compound  case  theory  remark  removal energy of the most easily removed site found, with surface species providing any ligands [eV]
GaAs(110) slab, initially bare, with Br surface coverage of 3.0 atoms per square nanometre  removal of one surface atom as GaBr(g), simulation cell with a 1.35 nm² cross-section parallel to the surface  rev-vdW-DF2//r²SCAN+rVV10  not checked against measurements; a rebuilt layer, which a real surface needn't reach; an upper bound  2.25
initially bare 4H-SiC(11-20) after adsorption of 7.5 HCl per nm²  removal of one surface atom as SiCl(g), simulation cell with a 1.07 nm² cross-section parallel to the surface  HSE06//r²SCAN+rVV10  not checked against measurements; an upper bound  8.21
Pd(111) + 5.1 Br/nm² (adsorbed on the bare surface)  removal of one surface atom as PdBr2(g), simulation cell with a 0.79 nm² cross-section parallel to the surface  r²SCAN+rVV10  not checked against measurements; an upper bound; its electronic state is in doubt; r2SCAN+rVV10's magnetism here may be an artefact  6.23
InP(110) slab, initially bare, with Br surface coverage of 2.7 atoms per square nanometre  removal of one surface atom as PBr3(g), simulation cell with a 1.47 nm² cross-section parallel to the surface  rev-vdW-DF2//r²SCAN+rVV10  not checked against measurements; a rebuilt layer, which a real surface needn't reach; an upper bound  3.98
SrO-terminated (001) surface of tetragonal SrTiO3, bare before adsorbing 5.0 HCl per nm²  removal of one surface atom as SrCl2(g), simulation cell with a 1.21 nm² cross-section parallel to the surface  RPBE//r²SCAN+rVV10  not checked against measurements; a rebuilt layer, which a real surface needn't reach; an upper bound  2.56
Ge(110):H, one H on each top Ge atom, after substituting Br for 8.8 H per nm²  removal of one surface atom as GeBr4(g), simulation cell with a 1.36 nm² cross-section parallel to the surface  HSE06//r²SCAN+rVV10  not checked against measurements; a rebuilt layer, which a real surface needn't reach; an upper bound  2.61
initially bare α-quartz SiO2(0001), closed by siloxane bridges, after adsorbing 4.9 HF per nm²  removal of one surface atom as SiF4(g), 1.44 nm² cell  HSE06//r²SCAN+rVV10  not checked against measurements; a rebuilt layer, which a real surface needn't reach; an upper bound  6.21
GaN (10-10) slab with every top Ga bonded to one OH and every top N to one H, plus 8.1 adsorbed HCl per nm²  removal of one surface atom as NH3(g), simulation cell with a 0.99 nm² cross-section parallel to the surface  r²SCAN+rVV10  not checked against measurements; a rebuilt layer, which a real surface needn't reach; an upper bound  3.04
initially bare hexagonal La2O3(0001), after adsorbing 5.8 HBr per nm²  removal of one surface atom as H2O(g), 1.20 nm² cell  RPBE//r²SCAN+rVV10  not checked against measurements; a rebuilt layer, which a real surface needn't reach; an upper bound  0.12
β-Si3N4(0001) with 2.7 HF/nm² adsorbed on a surface initially bearing 6.0 F/nm² and 6.0 NH/nm²  removal of one surface atom as NH3(g), simulation cell with a 1.50 nm² cross-section parallel to the surface  HSE06//r²SCAN+rVV10  not checked against measurements; a rebuilt layer, which a real surface needn't reach; an upper bound  0.83
Rh(111) + 16.1 S/nm² (adsorbed on the bare surface)  removal of one surface atom as Rh(g), simulation cell with a 0.75 nm² cross-section parallel to the surface  r²SCAN+rVV10  not checked against measurements; a rebuilt layer, which a real surface needn't reach; an upper bound; r2SCAN+rVV10's magnetism here may be an artefact  6.35
Ru(10-10) + 4.4 I/nm² (adsorbed on the bare surface)  removal of one surface atom as Ru(g), simulation cell with a 0.92 nm² cross-section parallel to the surface  r²SCAN+rVV10  not checked against measurements; an upper bound; r2SCAN+rVV10's magnetism here may be an artefact  7.88